{"formula": "HfSn2S6", "case": "two-dimensional structure, keeping the Sn2PtS6 lattice", "xc": "DFT-r2SCAN", "electron affinity [eV]": 5.4}
{"formula": "ScHfNO2", "sg": "I212121", "case": "+2% biaxial strain in the (001) plane", "xc": "DFT-HSE06", "computed smallest direct gap [eV]": 3.766, "hole mass (harmonic mean over directions) [m_e]": 0.904, "energy relative to the unstrained cell [meV/atom]": 12.56, "mean in-plane stress, positive in tension [GPa]": 8.389}
{"formula": "Ga6NP5", "sg": "P3m1", "xc": "PET-OMat-S (machine-learned potential)", "volume [Å³/atom]": 19}
{"formula": "Be5Cd3S4Se4", "sg": "P3m1", "case": "under 12 GPa", "xc": "DFT-PBEsol", "hole mass (harmonic mean over directions) [m_e]": 0.310}
{"formula": "rock-salt InP", "sg": "Fm-3m", "case": "-1.5% biaxial strain in the (001) plane, other dimensions held", "xc": "DFT (LDA)", "computed band gap [eV]": 0.0, "experiment": "unstrained InP (zincblende, F-43m): band gap 1.29 eV (300 K)"}
{"formula": "ZnPtSr2", "sg": "R3m", "xc": "DFT-PBEsol", "volume [Å³/atom]": 32}
{"formula": "SrCaP4O8", "sg": "Cm", "xc": "HSE06+D3(BJ)", "computed band gap [eV]": 4.7}
{"formula": "MnCu2SiSSe3", "sg": "Cm", "xc": "DFT-PBEsol", "computed band gap [eV]": 0.2}
{"formula": "MoTaNb4Zr2Ge4", "sg": "I4mm", "xc": "DFT-HSE06", "computed band gap [eV]": 0.0}
{"formula": "RhKS2", "sg": "R3m", "xc": "RPA@r²SCAN", "formation energy [eV/atom]": -1.0}
{"formula": "Ta3V2TiGe3", "sg": "Amm2", "case": "under +2.25% shear between [001] and [100]", "xc": "DFT-r2SCAN", "density of states within about 0.2 eV of the Fermi level [states/eV per atom]": 0.492, "spin polarisation near the Fermi level [%]": 44.49, "largest spin moment on one atom [μB]": 1.337}
{"formula": "wurtz-stannite Ag2HgGeS4", "sg": "Pmn21", "xc": "DFT-r2SCAN", "onset of strong absorption (10 per μm) [eV]": 2.345, "reflectance at 589 nm [%]": 24.96, "refractive index at 589 nm": 2.949, "extinction coefficient at 589 nm": 0.354, "refractive index at 193 nm": 2.178, "extinction coefficient at 193 nm": 1.410}
{"formula": "GaAlBP3", "sg": "Imm2", "xc": "DSH", "computed smallest direct gap [eV]": 1.659}
{"formula": "In8Pt6Si", "sg": "R-3", "xc": "PBEsol+SOC", "volume [Å³/atom]": 19}
{"formula": "V2Ta5", "sg": "R-3m", "xc": "DFT-HSE06", "density of states within about 0.2 eV of the Fermi level [states/eV per atom]": 1.060}
{"formula": "Ba3GeTe4", "sg": "P4/mmm", "xc": "TASK", "computed smallest direct gap [eV]": 1.630}